At the rev-vdW-DF2 level, the adsorption system SiOC(CH₃)(CHC(CH₃)(O)) on rhodium (100) shows a q_ads (Bader) of 0.28 e, a ΔΦ (after minus before adsorption) at one adsorbate per 1.16 nm² of -0.59 eV and a highest harmonic vibrational frequency of the adsorbate of 3066 cm^-1. At the rev-vdW-DF2 level, CHC(O)CC(O)O adsorbed on Ir(100) shows a q_ads (Bader) of -1.01 e, a ΔΦ (after minus before adsorption) at one adsorbate per 1.19 nm² of 0.69 eV and a highest harmonic vibrational frequency of the adsorbate of 2991 cm^-1.